Task: estimate the r2SCAN+rVV10 result for the reaction C2H3O2* + H* → AcOH at a full inhibitor layer of acetic acid (bound by AcOH + OH* → C2H3O2* + H2O; 0.7 per nm²) on SiOCH, modeled as methylated amorphous SiO2 with 2.8 Si-CH3 and 1.4 OH per nm² (supercell area of 1.45 nm²) (remark: one patch of a glass that a learned potential made; the saddle may be that of another motion; the slab may have a lower form).
Answer: partial charge of the reacting Si atom at the transition state from Bader analysis 3.33 e and partial charge of the reacting H atom at the transition state from Bader analysis 0.61 e

Q: What does r2SCAN+rVV10 give for the reaction [C2F3O2]* + MoCl5 → Cl* + [C2F3O2]MoCl4 at a full inhibitor layer of CF3COOH (bound by CF3COOH + NH2* → C2O2F3* + NH3; 3.4 per nm²), less one molecule per cell, on amorphous Si3N4 with 4.3 NH2 and 4.3 NH per nm² (1.16 nm² cell) (remark: one patch of a glass that a learned potential made; the slab has a lower form)?
A: The partial charge of the reacting Si atom at the transition state from Bader analysis is 3.05 e, the partial charge of the reacting O atom at the transition state from Bader analysis is -1.27 e, the partial charge of the reacting Mo atom at the transition state from Bader analysis is 2.10 e and the partial charge of the reacting Cl atom at the transition state from Bader analysis is -0.55 e.